Computed values

formula & case & theory & remark & Arrhenius activation energy of desorption of the gaseous product (250 °C) [eV] & log10 of the rate constant of desorption of the gaseous product in s⁻¹ (250 °C) \\
\hline
Cu native-oxide surrogate, Cu$_{2}$O(100) with 5.6 bridging OH per square nanometer & reaction C5H7O2* + H2O → Hacac + OH* at a full inhibitor layer of acetylacetone (enol) (bound by Hacac + OH* → C5H7O2* + H2O; 2.8 per nm²), 1.43 nm² periodic slab, gas held at 10 Pa & transition-state theory on optB88-vdW//r2SCAN+rVV10 & r2SCAN+rVV10 missed its lab check on layers' densities and losses & 0.75 & 10.0 \\